Calculated properties

When SiC (Pbca) (start: r²SCAN, carriers: holes) is calculated with G0W0 from r2SCAN, with spin-orbit coupling where it matters, at 300 K, the DOS mass of holes mdh from G0W0 quasiparticle bands is 1.00 m₀.